Computed values

According to transition-state theory on r2SCAN+rVV10, MoCl5 adsorbed on a full inhibitor layer of aniline (bound by aniline → C6H6N* + ½ H2; 2.7 per nm²) on clean (110) facet of W (cell footprint 1.48 nm², gas pressure set to 10 Pa) (remark: not checked against measurements; the inhibitors move aside, over an unknown barrier; with estimated vibrations) has a log10 of the equilibrium fractional coverage by the intact molecule at 400 °C, ignoring reactions of 0.0.
At the r2SCAN+rVV10 level, the reaction Mo(PhEt)2 → Mo(PhEt)* + PhEt (Mo(PhEt)2 = bis(ethylbenzene)molybdenum) on amorphous SiO2 surface with 4.1 F atoms per nm² (1.45 nm² supercell) (remark: this method missed its lab check on barriers; a lower path may exist; one patch of a glass that a learned potential made; the products lie above the transition state; the slab has a lower form) shows an energy barrier with respect to the adsorbed state of 2.06 eV.
At the r2SCAN+rVV10 level, the reaction [C3H7O]* + HfCp(NMe2)3 → NMe2* + [C3H7O]Hf(C5H5)(NMe2)2 (HfCp(NMe2)3 = (cyclopentadienyl)tris(dimethylamido)hafnium) at a full inhibitor layer of isopropanol (bound by iPrOH → C3H7O* + ½ H2; 3.4 per nm²) on bare Cu(111) (1.48 nm² cell) (remark: not checked against measurements) shows a ΔE, separated reactants → adsorbed products of -0.76 eV and a ΔE, separated reactants → separated products of 0.06 eV.
At the transition-state theory on optB88-vdW//r2SCAN+rVV10 level, H2 adsorbed on Cu2O(100) with 5.6 bridging OH per nm² (a model of copper's native oxide), carrying the product of MoCp2H2 → MoH(C5H5)2* + H* (cell footprint 1.43 nm², gas pressure set to 10 Pa) (remark: not checked against measurements) shows a log10 of the equilibrium fractional coverage by the intact molecule at 250 °C, ignoring reactions of -7.0.
According to rev-vdW-DF2//r2SCAN+rVV10, the reaction Ru(EtCp)2 → C14H17Ru* + H* (by C-H scission; Ru(EtCp)2 = bis(ethylcyclopentadienyl)ruthenium) at a full inhibitor layer of CF3C2H4SH (bound by CF3C2H4SH → C3H4SF3* + ½ H2; 5.7 per nm²) on bare Ru(0001) (1.57 nm² cell) (remark: not checked against measurements; from a constrained structure, not a true saddle) has an ETS relative to the separated reactants of 6.91 eV, an energy barrier with respect to the adsorbed state of 7.37 eV and a change in transition-state energy on inhibition, inhibited minus uninhibited, most favourable site on each surface of 8.75 eV.
According to transition-state theory on rev-vdW-DF2//r2SCAN+rVV10, the reaction MoCl5 → MoCl4* + Cl* at a full inhibitor layer of aniline (bound by aniline + OH* → C6H6N* + H2O; 3.3 per nm²) on hydroxylated (0001) surface of hexagonal La2O3 with 10.0 OH groups per nm² (cell footprint 1.20 nm², gas pressure set to 10 Pa) (remark: not checked against measurements; a higher saddle may lie on the way; an unconfirmed saddle; other bonds change too; the adsorbed precursor is ionized, so this holds only at about one per cell; the inhibitors move aside, over an unknown barrier; the slab has a lower form; the surface has many forms, and lower ones may exist; with estimated vibrations) has a log10 of the first-order rate constant for reaction of the adsorbed species, in s⁻¹, at 400 °C of 4.5.
At the transition-state theory on r2SCAN+rVV10 level, the reaction Ru(dmbd)(CO)2* + H2 → Ru(dmbd)(CO)2(H2) (which leaves the surface) on amorphous MoO3 with 4.1 OH per nm² (a model of molybdenum's native oxide), carrying the product of Ru(dmbd)(CO)3 → Ru(dmbd)(CO)2* + CO (cell footprint 1.46 nm², gas pressure set to 10 Pa) (remark: not checked against measurements; a lower path may exist; a spin crossing wasn't calculated; a structure isn't fully relaxed; its electronic state is in doubt; no saddle was found; one patch of a glass that a learned potential made; the precursor's own reaction is doubtful) shows a log10 of the net turnover frequency in s⁻¹ at 150 °C, neglecting competing reactions of -7.4, a log10 of the net turnover frequency in s⁻¹ at 250 °C, neglecting competing reactions of -4.6, a log10 of the net turnover frequency in s⁻¹ at 350 °C, neglecting competing reactions of -2.7 and a log10 of the net turnover frequency in s⁻¹ at 450 °C, neglecting competing reactions of -1.3.
At the r2SCAN+rVV10 level, the reaction Ru(acac)3 → Ru(acac)2* + acac* (Ru(acac)3 = tris(acetylacetonato)ruthenium) on bare Co(0001) (1.47 nm² cell) (remark: this method missed its lab check on barriers; crowded by its periodic images; from a constrained structure, not a true saddle; the adsorbed molecule has a nearly broken bond) shows an energy barrier with respect to the adsorbed state of 0.27 eV.
At the transition-state theory on HSE06-D3(BJ)//r2SCAN+rVV10 level, the reaction O-H* + HfCl4 → O-HfCl3* + HCl at a full inhibitor layer of trimethoxy(propyl)silane (bound by Si(nPr)(OMe)3 + H* → SiC5H13O2* + CH4O; 2.0 per nm²) on amorphous WO3, OH coverage 4.1 nm⁻² (native WOx model) (cell footprint 1.46 nm², gas pressure set to 10 Pa) (remark: not checked against measurements; a higher saddle may lie on the way; an unconfirmed saddle; one patch of a glass that a learned potential made; with estimated vibrations) shows a log10 of the net turnover frequency in s⁻¹ at 150 °C, neglecting competing reactions of -4.2, a log10 of the net turnover frequency in s⁻¹ at 250 °C, neglecting competing reactions of -3.5 and a log10 of the net turnover frequency in s⁻¹ at 350 °C, neglecting competing reactions of -3.0.
At the transition-state theory on rev-vdW-DF2//r2SCAN+rVV10 level, the reaction C4H10N* + H2 → BuNH2 + H* at a full inhibitor layer of butylamine (bound by BuNH2 → C4H10N* + ½ H2; 5.9 per nm²) on clean (110) facet of Mo (cell footprint 1.54 nm², gas pressure set to 10 Pa) (remark: r2SCAN+rVV10 missed its lab check on layers' densities and losses; a barrierless path may exist; a higher saddle may lie on the way) shows a log10 kr (reverse reaction, kr in s⁻¹) at 250 °C of 9.0 and a log10 of the reactive sticking probability at 250 °C of -5.9.
According to transition-state theory on rev-vdW-DF2//r2SCAN+rVV10, the reaction Ru(cymene)(chd) → Ru(chd)* + cymene* (Ru(cymene)(chd) = (1,3-cyclohexadiene)(p-cymene)ruthenium) at a full inhibitor layer of acetylacetone (enol) (bound by Hacac → C5H7O2* + ½ H2; 3.4 per nm²), less one molecule per cell, on bare (100) face of TiN (cell footprint 1.78 nm², gas pressure set to 10 Pa) (remark: not checked against measurements; from a constrained structure, not a true saddle; its electronic state is in doubt; the final products' energy is unknown; with estimated vibrations) has a log10 of the net turnover frequency in s⁻¹ at 150 °C, neglecting competing reactions of -61.0, a log10 of the net turnover frequency in s⁻¹ at 250 °C, neglecting competing reactions of -49.8 and a log10 of the net turnover frequency in s⁻¹ at 350 °C, neglecting competing reactions of -42.2.
According to optB88-vdW//r2SCAN+rVV10, a full inhibitor layer of butylphosphonic acid (bound by BuPO3H2 → PC4H10O3* + ½ H2) on bare c-TaN(100) (distorted) (1.54 nm² supercell, coverage of 5.2 molecules/nm²) (remark: r2SCAN+rVV10 missed its lab check on layers' densities and losses; its electronic state is in doubt; r2SCAN+rVV10's magnetism here may be an artefact) has an average energy change of the reaction per molecule of -4.16 eV.